NiPdCu2 in P4/mmm was studied in r²SCAN, where its largest atomic moment equals 0.64 μB, its magnetisation equals 0.00 T, its size of the spin polarisation at Fermi level equals 0.0 % and its lead of parallel spins over the best other order equals -10.7 meV per magnetic atom.
Within HSE, LiAuS2 in C2/m is found to have a formation energy of -0.54 eV per atom.